Computed values

Task: estimate the DFT (r2SCAN) result for Al₂Pt in #225 (fluorite structure, uniaxial compression along [111], other stress components relaxed).
Answer: Al–Al distance for the most elongated neighbor pair under 0% compressive strain 2.949 Å, Al–Al distance for the most elongated neighbor pair under 0.8% compressive strain 2.960 Å, Al–Al distance for the most elongated neighbor pair under 2% compressive strain 2.977 Å, Al–Al distance for the most elongated neighbor pair under 4% compressive strain 3.005 Å and Al–Al distance for the most elongated neighbor pair under 6% compressive strain 3.033 Å